Calculated properties

According to LDA, a neutral vacant silicon site (next to 2 Mo, 5 Si and 3 W) in MoW2NbSi8 (P2/m, no. 10) (24 atoms per supercell) has a DOS within ~0.4 eV of EF of 0.376 states/eV per atom. According to LDA, germanium on the gallium site in GaIn3Br3 (Pm-3m, no. 221) (substitution level 1/4) (remark: doubtful) has a DOS within ~0.4 eV of EF of 0.267 states/eV per atom. At the PBEsol level, TaNb3N4 (Imm2) shows a DOS within ~0.4 eV of EF of 0.200 states/eV per atom. According to PBE, PbAl2 (P-3m1) has a DOS within ~0.4 eV of EF of 0.473 states/eV per atom.